Computed values

Compound & Space group & Method & Remark & Result \\
\hline
Bi$_{2}$NiO$_{6}$Ti & R3, rhombohedral & r²SCAN+U & - & antiferromagnetic transition temperature 6.2 K; magnetic transition temperature (MFA) 7.3 K; T$_{CW}$ 0.19 K; spin wave (SW) bandwidth W$_{SW}$ 2.4 meV; max. magnon speed 0.86 km/s; lowest magnon velocity 0.65 km/s \\
tetragonal Ge$_{2}$Lu$_{2}$O$_{7}$ & - & HSE06 & - & computed energy gap 5.65 eV \\
Nb$_{5}$W & Cmmm, orthorhombic & r²SCAN & metallic, and in good metals electrons carry most of the heat & K/G 6.52; compressional wave velocity 4.78 km/s; transverse sound velocity 1.70 km/s; average acoustic velocity 1.94 km/s; T$_{D}$ 222 K; lower limit of lattice thermal conductivity 0.67 W/(m K) \\
Cr$_{3}$O$_{13}$P$_{3}$Zn & P2$_{1}$/m, monoclinic & r²SCAN+U & - & effective mass of holes in the b direction 3.1 m_0 \\
HgGeF5 & P-1 & r²SCAN+rVV10 shifted to the HSE06 gap & - & direct-transition absorption onset at α = 1 × 10⁴ cm⁻¹ 4.22 eV; computed excess of the optical onset over the energy gap 0.53 eV; direct-transition absorption onset at α = 10 × 10⁴ cm⁻¹ 4.23 eV; direct absorption coefficient at 589 nm 0.00 per μm; ideal solar cell efficiency η (thickness L = 0.5 μm, direct absorption) 0.0 % \\
C22H16Cl4CuS18 & P-1 & r²SCAN+rVV10 shifted to the HSE06 gap & - & long-wavelength limit of the optical refractive index n$_{∞}$ 2.59; ε$_{∞}$ 6.72; RI at 589 nm 2.04; Δn (long-wavelength limit) 0.594; refractive-index anisotropy at 589 nm 1.260; direct-transition absorption onset at α = 1 × 10⁴ cm⁻¹ 0.83 eV \\
S$_{6}$Sc$_{2}$TeTl$_{2}$ & C2/m, monoclinic & r²SCAN+rVV10 & - & V/N 25.2 Å³ per atom \\
Mg8IrGa2 & C2/m & r²SCAN & - & interband ε$_{2}$ at 3 eV 13; interband ε$_{2}$ at 5 eV 3.2 \\
Gd2PuO6 & P-3m1 & r²SCAN & - & E$_{hull}$ 16 meV atom⁻¹; cohesive energy per atom 6.48 eV/atom; mass per unit volume 9.25 g cm⁻³; DFT+SOC formation energy -3.378 eV/atom \\
Cs3InBi2 & Ibam & HSE06 & - & computed energy gap 0.73 eV \\
Ag$_{4}$Ca$_{3}$Ge$_{4}$ & Immm, orthorhombic & r²SCAN & - & Re(ε) at 633 nm 3.3; imaginary part of the dielectric function at 633 nm 7.5 \\
B$_{2}$Ca$_{3}$N$_{4}$ & Immm, orthorhombic & r²SCAN & - & effective mass of electrons along the crystallographic a axis 0.59 m_0; electron effective mass along b 0.84 m_0; electron mass parallel to the c-axis 1.5 m_0 \\
MoSTe & R3m, rhombohedral & r²SCAN+rVV10 shifted to the HSE06 gap & - & computed excess of the optical onset over the energy gap 0.86 eV; direct-transition absorption onset at α = 10 × 10⁴ cm⁻¹ 1.82 eV; direct absorption coefficient at 589 nm 27 per μm; ideal solar cell efficiency η (thickness L = 0.5 μm, direct absorption) 11.4 % \\
Cl$_{18}$K$_{2}$LaNb$_{6}$ & R$\bar{3}$, rhombohedral & HSE06 & - & computed min. direct gap 0.94 eV \\
Au$_{5}$Mn$_{2}$Pd & Pbam, orthorhombic & r²SCAN & - & ⟨q$_{Bader}$⟩(Mn) 1.07 e; ⟨q$_{Bader}$⟩(Pd) -0.19 e; ⟨q$_{Bader}$⟩(Au) -0.39 e \\
BeI$_{4}$Zn & I222, orthorhombic & r²SCAN+rVV10 & - & m*$_{DOS}$ (electrons) 0.71 m_0; effective density of states for electrons at T = 300 K 1.5e+19 per cm³; ΔE to next CB 1.16 eV; valence-band hole effective mass 1.1 m_0; density of states effective mass of holes 3.7 m_0; 300 K effective density of valence-band states N$_{V}$ 1.8e+20 per cm³ \\
KP$_{5}$ & Pmc2$_{1}$, orthorhombic & r²SCAN+rVV10 & - & CBM effective mass 0.94 m_0 \\
B$_{2}$Ni$_{5}$O$_{10}$Zr & Pmc2$_{1}$, orthorhombic & r²SCAN+U & - & volume magnetization μ$_{0M}$ 0.13 T \\
AuGe$_{4}$La$_{2}$Ni$_{3}$ & P$\bar{4}$m2, tetragonal & r²SCAN & - & abs. cross section per particle volume (small sphere in water, 400–700 nm) 18 μm²/μm³; abs. cross section per particle volume (small sphere in water, 700–1350 nm) 7.4 μm²/μm³ \\
GaTeSe2 & Pm & r²SCAN+rVV10 & - & shortest Ga–Se distance 2.33 Å; shortest Ga–Te distance 2.69 Å; shortest Te–Se distance 2.78 Å \\
C$_{10}$H$_{10}$FNO$_{3}$S & P$\bar{1}$, triclinic & r²SCAN + SOC & - & spin splitting of the valence band 0.00 meV; valence-band linear Rashba/Dresselhaus spin-splitting coefficient 0.00 eV Å; conduction-band spin splitting 0.00 meV; spin-splitting strength α in the conduction band 0.00 eV Å \\
Sc2NiZn3 & R-3m & r²SCAN & metallic, and in good metals electrons carry most of the heat & electronic thermal conductivity κ$_{e}$ at 300 K estimated using the Wiedemann-Franz law 29 W/(m K); K/G 1.83; compressional wave velocity 5.48 km/s; transverse sound velocity 3.08 km/s; average acoustic velocity 3.43 km/s; T$_{D}$ 408 K; lower limit of lattice thermal conductivity 1.0 W/(m K) \\
Hg$_{2}$MnTe$_{3}$ & P3m1, trigonal & r²SCAN+rVV10 & - & valence-band separation E$_{v1}$ − E$_{v2}$ within the VBM spin channel 0.00 eV \\
CuF$_{6}$NiPb & C2/c, monoclinic & r²SCAN+U & - & V/N 14.2 Å³ per atom \\